First-principles data

Crystal, Space group, Case, Theory, Remark, Result
gas-phase ion-pair formation e⁻ + Hf(SiCl3)(NMe2)3 → Hf(SiCl3)(NMe2)2⁺ (rearranged) + NMe2⁻ + e⁻, -, -, B2GP-PLYP-D3(BJ)//ωB97X-D3(BJ), not checked against measurements, thermochemical threshold energy at 0 K 9.00 eV
"α-cristobalite SiO2(101) with 4.9 F per nm², then modified (O replaced by 2 F: 3.7 per nm²)", -, "recoil ejection of OSiF3 from the surface, outward momentum normal to the surface imparted to the entire OSiF₃ moiety, attached via 1 O–Si bond with its O lying 2.54 Å beneath the topmost atom, 1.63 nm² simulation cell, 0 K", PBEsol on r²SCAN geometries, not checked against measurements, frozen-atom removal energy (to take neutral OSiF3 far away with every atom frozen) 6.48 eV
"GaN (0001̄) surface, 2×2, Ga adatoms, otherwise adsorbate-free", -, "reaction SiH2Cl2(g) → SiH2Cl* + Cl* (dissociative adsorption; SiH2Cl goes to the N rest atom and Cl to the Ga adatom) at an adatom and the nearest rest atom (bare Ga and bare N), A = 1.05 nm² per surface cell", r²SCAN+rVV10, -, zero-point correction to the adsorption energy before reaction 0.02 eV; zero-point correction to the reaction energy (from the separated reactants to the product) 0.05 eV
single Bi adatom at a close-packed step on the Rh(100) surface, -, -, GGA-PBEsol, the same calculation in r2SCAN+rVV10 missed its lab check on metal adatoms, "adsorption energy at the step's foot, from the free atom (negative if bound) -5.570 eV"
gaseous CoCp(CO)(py), -, name: carbonyl(cyclopentadienyl)(pyridine)cobalt, binary-encounter-Bethe (BEB) theory on Hartree-Fock orbitals with an ωB97M-V threshold, not checked against measurements; a ground state's spin is unsure, "electron-impact ionization rate coefficient (Maxwellian electrons, kT = 2 eV) 1.9e-15 m³/s; electron-impact ionization rate coefficient (Maxwellian electrons, kT = 3 eV) 9.2e-15 m³/s; electron-impact ionization rate coefficient (Maxwellian electrons, kT = 5 eV) 4.3e-14 m³/s; electron-impact ionization rate coefficient (Maxwellian electrons, kT = 10 eV) 1.9e-13 m³/s"
"bare Si0.5Ge0.5(100), with buckled dimers (p(2×2))", -, "one impact of a neutral 50 eV Ar atom, incident along the normal, on a line that passes 0.80 Å from Ge at the top and 1.81 Å from Ge 1.5 Å below the top, slab at 0 K, depths below the host's highest atom, negative above it", r²SCAN molecular dynamics, "one trajectory, not a mean", kinetic energy of the slab (at 316.9 fs) 11.83 eV; kinetic energy of the slab (at 652.9 fs) 7.60 eV
Ca-substituted Ruddlesden-Popper Sr₄Ti₃O₁₀ (2 Ca on Sr sites per 2 f.u.), -, "lowest arrangement found, stress-free, space group Pc, the ideal Ruddlesden-Popper cell's axes a ≤ b, single domain at 0 K and fixed strain", DFT-LDA, "the same calculation in r2SCAN+rVV10 missed its lab check; the Ruddlesden-Popper cell can't hold tilts that may lower it; the cell is polar, so this may be a frozen ferroelectric's response", mean static permittivity 84.5; static permittivity along a 109; static permittivity along b 109; static permittivity along c 35.0
monoclinic ZrO2, P21/c, "Cl on O's site next to Sr on Zr's site, charge -2, spin 1/2, on the O site with 3 Zr at a mean 2.09 Å, about C1 symmetry, nucleus: Zr with 6 O at 2.03 to 2.30 Å and 1 Cl at 2.49 Å, with the most spin", DD-PBE0 on HSE06 geometries, "hardly checked against measurements for such a metal; much of the isotropic part may be the PAW potential's error; the isotropic part is numerically unsure by about 3 MHz; the orbital term is left out, and may be large; the isotropic part lacks core polarization", isotropic ⁹¹Zr hyperfine coupling a 61.9 MHz
bare TiN(100), -, "N atom (bonded to 2 C and Sn; N-C 1.44 to 1.45 Å, N-Sn 2.03 Å; one of 2 alike) of intact adsorbed Sn(NMe2)4, coverage 0.86 per nm²", r²SCAN ΔSCF on r²SCAN+rVV10 geometries, "not checked against measurements; at best metastable, as a reacted form is lower", "initial-state part of the N 1s shift (relative to N bonded to 2 C and Sn in gaseous Sn(NMe2)4, after adding the adsorbate-free surface's work function) 0.75 eV"
a bilayer of GaSe-type In2SSe (Se-In-In-S from the bottom) on GaSe-type In2SSe (S-In-In-Se from the bottom) in AbbA BaaB stacking, -, "sites lettered from the bottom, anions in capitals", rev-vdW-DF2, not checked against measurements; sensitive to the choice of valence shells, interlayer spacing between the facing atomic planes 3.092 Å
Ru(0001) surface with a 1/4 ML p(2×2) oxygen adlayer in hcp hollow sites, -, "surface O atom (bonded to 2 Ru, and to C of the adsorbate; 0.4 Å above the adsorbate-free surface's top heavy atom) beside intact adsorbed CpH, adsorbate coverage of 0.99 per nm²", r²SCAN on r²SCAN+rVV10 geometries, a bond of the surface opens, "Bader charge of O (ground state) -1.05 e; Bader charge of O (with the core hole, counting its charge) -0.71 e"
"H_i defect in amorphous In-Nb oxide, cation ratio In:Nb = 5:1", -, avg. over sites, r²SCAN + transition-state theory, a learned potential made the glass; not checked against measurements; in r2SCAN it would probably ionise first at some sites, "log10 of the lowest-barrier hop's rate per second (charge -1, H moves among the metals, at 100 °C) 0.7; log10 of the lowest-barrier hop's rate per second (charge -1, H moves among the metals, at 250 °C) 4.2; log10 of the lowest-barrier hop's rate per second (charge -1, H moves among the metals, at 400 °C) 6.1"
"interstitial Rh atom in amorphous hydrogenated silicon carbonitride, a-SiCN:H, containing 21 at.% H", -, "+3 charge state, Fermi level at the middle of the gap, averaged over supercells using the most stable site in each", PBEsol on r²SCAN geometries, not checked against measurements; the glass is a bond-switching model; the guest binds to a flaw of the glass in some cells, solution energy (against bulk Rh) 3.04 eV; solution energy (against a free Rh atom) -3.64 eV
Ti substituting for Ru at the coincidence interface of RuAl(110) with Si-terminated 3C-SiC(111), -, "substituting for Ru 1.1 Å from the interface plane, one solute atom per 1.64 nm², matched at 13:20 surface cells, rotated by 16.1°, SiC strained by 0.8% and -1.3%", r²SCAN, "not checked against measurements; an idealized interface, with no sites tried inside the SiC; the host has moments that may be an artifact", segregation energy from a substitutional site in bulk RuAl (negative if bound) -0.26 eV
reaction 2 Ni(iPr-dad)2(g) + 3/2 [AlCl3]2(g) → Ni2Al3(s) + 8 CH3CCH(g) + 8 HCN(g) + 15/2 H2(g) + 9 HCl(g), -, "iPr-dad: 1,4-diisopropyl-1,4-diazabutadiene", r²SCAN+rVV10//rev-vdW-DF2, "this method missed its lab check, putting depositions too far uphill", electronic reaction energy 43.77 eV; reaction free energy with each gas at 1 bar (200 °C) 18.33 eV; reaction free energy with each gas at 1 bar (300 °C) 13.86 eV; reaction free energy with each gas at 1 bar (400 °C) 9.39 eV
CO adsorbed on bare 4H-SiC(11-20), -, "coverage 0.93 per nm², intact", r²SCAN+rVV10, this method missed its lab check, adsorption energy (negative if bound) -1.39 eV
a-Ga₂O₃, -, "Ga atom (bonded to 6 O; 3.21 Å from the defect) at an O vacancy (charge 0; the missing O was bonded to 3 Ga; nearest metals Ga at 1.7 Å, Ga at 1.7 Å, Ga at 2.1 Å, Ga at 3.1 Å and Ga at 3.2 Å)", r²SCAN, not checked against measurements; a learned potential made the glass; with the core hole its sign may differ, initial-state Ga 1s binding-energy shift (relative to its element's mean in the defect-free film) -0.25 eV; initial-state Ga 1s binding-energy shift (relative to the same atom without the defect) 0.07 eV
gaseous IrCp(chd), -, "name: (1,3-cyclohexadiene)(cyclopentadienyl)iridium", binary-encounter-Bethe (BEB) theory on G0W0 levels//ωB97X-D3(BJ), not checked against measurements, total electron-impact ionization cross section at 8 eV 0.196 Å²; total electron-impact ionization cross section at 10 eV 1.88 Å²; total electron-impact ionization cross section at 12 eV 4.19 Å²; total electron-impact ionization cross section at 15 eV 8.63 Å²; total electron-impact ionization cross section at 20 eV 16.4 Å²; total electron-impact ionization cross section at 30 eV 27.2 Å²
free-standing (001) slab of polar orthorhombic (Pca21) ZrO₂ with 6 cation layers, -, "polar axis ∥ c, per 1×2 cell (53 Å²): 2 adsorbed OH⁻ (+P face), 2 adsorbed H⁺ (−P face), 1 Sn_Zr (outermost cation layer, −P face)", LDA on r²SCAN+rVV10 geometries, not checked against measurements; sensitive to the arrangement of H, change on doping in the vacuum-level step (polarization's positive face minus polarization's negative face) -0.01 eV
amorphous InZnO_x (In/Zn = 2/1), -, "O atom (bonded to 3 In and 1 Zn; 3.03 Å from the defect) at interstitial H (charge -1; as a hydroxyl; nearest metals Zn at 2.1 Å, Zn at 2.4 Å, In at 2.7 Å, In at 2.8 Å and In at 2.9 Å)", r²SCAN, "not checked against measurements; a learned potential made the glass; it may ionize in a larger cell; metals trap two of the electrons, and in HSE06 such forms are almost never as stable as charge +1; without the cell's charged background, about 0.2 eV higher per unit of positive charge; with the core hole its sign may differ", initial-state O 1s binding-energy shift (relative to its element's mean in the defect-free film) 0.29 eV; initial-state O 1s binding-energy shift (relative to the same atom without the defect) -0.10 eV
otherwise H-terminated Si(110), -, "band of the Si-H stretch of SiH bonded to Ge and two Si (one mode per cell) beside the reacting site before the step B2H6(g) → BH3* + BH3(g) (at two bonded surface atoms (bare Ge and bare Ge)), in-plane cell area of 1.3 nm²", r²SCAN+rVV10, not checked against measurements, "infrared intensity (per cell, field normal to the surface) 10 km/mol"
one nitrogen atom introduced into the amorphous W₄N structure, -, "one simulation cell, highest-energy saddle on the lowest-barrier system-spanning path, near neighbours W 1.96, 2.00, 2.04, 2.12 Å, without ZPE", PBEsol on rescaled r²SCAN geometries, "not checked against measurements; exchange with the host's own atoms wasn't searched, and may be easier; for H in metallic glasses such barriers are mostly above the measured ones; a learned potential made the glass", "activation energy of permeation (per atom, from N2 gas) 0.17 eV; activation energy of diffusion 1.74 eV"
luzonite Ga₃AlAs₄, -, "zinc-for-gallium substitution (Zn_Ga), alloy with ordered site occupancies, growth conditions best suited to forming the defect, μ_Zn − μ_Zn(elemental) = -0.22 eV, μ_Ga − μ_Ga(elemental) = -0.68 eV", r²SCAN with HSE06 band edges + a hydrogenic model with r²SCAN's band mass, not checked against measurements, formation energy with Fermi level at valence band top (charge 0) 0.64 eV
indiffusion of atomic oxygen at the silicon/titanium-terminated Ti₅Si₃(0001) surface, -, "adsorbed oxygen at 4.2 atoms per nm² (2 per cell), only the most loosely bound atom leaving the adlayer, from its most favorable surface site to its most favorable site at most 2.15 Å below the surface", BEEF-vdW on rescaled rev-vdW-DF2 geometries, not checked against measurements; the saddle leads to a state with another adatom moved, overall barrier (without zero-point energy) 1.24 eV
c-CCHCHCHCH/Pt(111), -, -, RPBE//rev-vdW-DF2, the same calculation in rev-vdW-DF2 missed its lab check, formation energy (against CH4(g) and H2(g)) 7.11 eV
Ga7AlAs8, F-43m, "Cu on Al's site, an ordered alloy, with the pure elements as reservoirs", rev-vdW-DF2 with HSE06 band edges, not checked against measurements, formation energy with Fermi level in mid gap 1.74 eV; most stable charge with Fermi level in mid gap -2 e
3R-InSe, -, cobalt interstitial (Coᵢ), r²SCAN+rVV10, -, "distance from the Co atom to its nearest neighbour, Se (charge +2) 2.36 Å; distance from the Co atom to its nearest neighbour, Se (charge +1) 2.56 Å"
amorphous InGaO_x (In/Ga = 1/1), -, "O atom (bonded to 3 In at 2.01 to 2.22 Å), no defects, quench #7", r²SCAN with semicore states, such values missed their lab check; a learned potential made the glass, quadrupole coupling C_Q of ¹⁷O 4.17 MHz
amorphous InZnO_x (In/Zn = 1/2), -, "O atom (bonded to 2 In and 2 Zn at 1.94 to 2.17 Å), no defects, quench #3", LAK on r²SCAN geometries, such values missed their lab check; a learned potential made the glass, quadrupole coupling C_Q of ¹⁷O -1.69 MHz
free monolayer of h-BN, -, "one impact of a neutral 5 eV F atom, incident along the normal, on a line that passes 0.71 Å from B at the top and 0.73 Å from N at the top, slab at 0 K, at the moment of the greatest force on the projectile", PBEsol on r²SCAN geometries, "not checked against measurements; one trajectory, not a mean", potential energy (relative to the slab at rest and the projectile far away) 1.73 eV
subsurface interstitial Cl under the Al-terminated Al3Ti(110) surface, -, "1.4 Cl atoms/nm², most stable site 2.15 to 5 Å deep", rev-vdW-DF2, "this method missed its lab check on pure metals; metastable, as a structure with a displaced host atom lies over 1 eV lower", "absorption energy (Cl taken from gaseous HCl minus ½ H2, negative if exothermic) 4.00 eV; energy relative to Cl on the surface 5.36 eV"
a single Sn adatom at an A step (with a square microfacet) of Ni(111), -, -, transition-state theory on r²SCAN+rVV10 with RPBE's prefactor, this method missed its lab check on barriers, rate per path of descending the step by a hop (25 °C) 67000 s⁻¹; rate per path of descending the step by a hop (100 °C) 1.9e+06 s⁻¹; rate per path of descending the step by a hop (250 °C) 8.4e+07 s⁻¹; rate per path of descending the step by a hop (400 °C) 6.9e+08 s⁻¹